{"compound": "MgPd4Ag4", "space_group": "I4/mmm", "method": "r2SCAN", "formation energy [eV/atom]": -0.2}
{"compound": "In2Hf5N3", "space_group": "#166", "method": "PET-OMat-S (machine-learned potential)", "formation energy [eV/atom]": -1.2}
{"compound": "TiLa3O", "space_group": "#221", "method": "r2SCAN", "remark": "doubtful: it includes the strain energy of another functional's geometry", "formation energy [eV/atom]": -1.1}
{"compound": "Sn4ZnSe5", "space_group": "#166", "method": "PET-OMat-S (machine-learned potential)", "formation energy [eV/atom]": -0.4}
{"compound": "PtTiSr2O6", "space_group": "#87", "method": "r2SCAN", "formation energy [eV/atom]": -2.6}
{"compound": "In3Al3N4As2", "space_group": "P3m1", "method": "HSE06", "remark": "doubtful: it includes the strain energy of another functional's geometry", "formation energy [eV/atom]": -0.3}
{"compound": "C40 TaSi2", "space_group": "#181", "observed": "formation enthalpy = -27.9 kcal/mol, or -0.403 eV/atom (298 K)", "method": "r2SCAN", "formation energy [eV/atom]": -0.4}
{"compound": "PbGeBr4", "space_group": "P2/m", "method": "LDA", "formation energy [eV/atom]": -1.0}